{"compound": "ReNi7", "space_group": "Fm-3m", "method": "DFT-LDA", "density of electronic states g(E) within roughly 0.2 eV on either side of the Fermi level [states/eV per atom]": 1.667, "spin polarisation in the vicinity of the Fermi level [%]": -10.89, "largest local magnetic moment (spin contribution) [Bohr magnetons]": 0.263}
{"compound": "CaRhH6", "space_group": "R-3m", "method": "optPBE-vdW", "density of electronic states g(E) within roughly 0.2 eV on either side of the Fermi level [states/eV per atom]": 0.175}
{"compound": "α-Fe2O3", "system": "P = 5 GPa", "method": "r2SCAN meta-GGA", "remark": "doubtful: the run may have ended in a false, metastable or unconverged electronic or spin state", "density of electronic states g(E) within roughly 0.2 eV on either side of the Fermi level [states/eV per atom]": 0.208, "spin polarisation in the vicinity of the Fermi level [%]": -100, "largest local magnetic moment (spin contribution) [Bohr magnetons]": 0.972, "experiment": "Fe2O3 (α, corundum, R-3c) at ambient pressure: ordered moment = 5 μB (for Fe)"}
{"compound": "Mg2Au5P2", "space_group": "P4/mmm", "method": "DFT-LDA", "density of electronic states g(E) within roughly 0.2 eV on either side of the Fermi level [states/eV per atom]": 0.277}